* ZrTiSi (I4/mmm, #139): PET-OMat-S (machine-learned potential) cell volume per atom 17.6 Å³ per atom
* D019 MoIr3, ε_biax = -0.75% in the (0001) plane: DFT-HSE06 density of states within about 0.2 eV of the Fermi energy 0.406 states/eV per atom, strain energy 4.180 meV/atom, average in-plane stress (tensile positive) -6.445 GPa
* AlYO3 (P21/m): MACE-MPA-0 (machine-learned potential) E_form -2.97 eV per atom [measured: AlYO3 (perovskite, Pnma): formation enthalpy -1813.4 kJ/mol (298 K)]
* LiNbO3-type MgTiO3 (R3c, #161), uniaxially strained by -1% along [0001]: DFT-r2SCAN lowest q = 0 optical phonon frequency ν_opt (minus sign if imaginary) 254.5 cm^-1, mean phonon thermal conductivity κph at a temperature of 300 K 13.48 W m⁻¹ K⁻¹, in-plane (⊥ c) lattice thermal conductivity at 300 K 13.55 W m⁻¹ K⁻¹, c-axis phonon thermal conductivity κph at T = 300 K 13.33 W m⁻¹ K⁻¹, isotopically pure lattice thermal conductivity κ_pure at 300 K, averaged over x, y and z 13.65 W m⁻¹ K⁻¹ [measured: unstrained MgTiO3 (R-3): thermal conductivity 7.53 W/(m K) (commercial dielectric ceramic grade), thermal conductivity 6.7 W/(m K) (ceramic, 298 K, 1.7% porosity)]
* CrB2 (P63/mmc, #194): DFT-r2SCAN lattice parameter a 2.901 angstrom, c 12.73 angstrom, D_calc 5.267 g/cm³, mean distance to the closest neighbouring atom 1.852 angstrom [measured: CrB2 (P6/mmm): density 5.15 g/cm³]
* MgAgCl3 (R-3, #148), ε_biax = +3% in the (0001) plane: DFT-r2SCAN (remark: doubtful: the cell's symmetry or starting geometry may have kept it from a lower structure) lowest q = 0 optical phonon frequency ν_opt (minus sign if imaginary) 13.10 cm^-1, one-third of the trace of the high-frequency dielectric tensor 3.224
* Pt8AgAu (P2/m, #10): DFT-r2SCAN mean distance between the platinum site and the 12 closest atoms 2.802 angstrom
* ZrTiGe2Sb2 (P4mm): DFT-r2SCAN (remark: doubtful) intraband plasma energy for polarisation parallel to the c axis 2.236 eV, c-axis resistivity–mean free path product 57.59 10⁻¹⁶ Ω m²